Simulation summary

Compound; System; Functional; Remark; Maxwellian electron-impact ionization rate coefficient at Te = 2 eV [m³/s]; Maxwellian electron-impact ionization rate coefficient at Te = 3 eV [m³/s]; Maxwellian electron-impact ionization rate coefficient at Te = 5 eV [m³/s]; Maxwellian electron-impact ionization rate coefficient at Te = 10 eV [m³/s]
gaseous GeMe3(NH2); name: aminotrimethylgermane; binary-encounter-Bethe (BEB) theory on G0W0 levels//ωB97X-D3(BJ); not checked against measurements; 3.9e-16; 3.2e-15; 2.2e-14; 1.1e-13